Computed values

Task: estimate the r2SCAN meta-GGA result for Ca3MgAg2Tl6Al3 in F222 (remark: doubtful: the cell and its end members may not have kept one structure).
Answer: energy relative to the composition-weighted average of CaMgTl2Al and CaAgTl2Al in their I-4m2 forms -1.396 meV atom⁻¹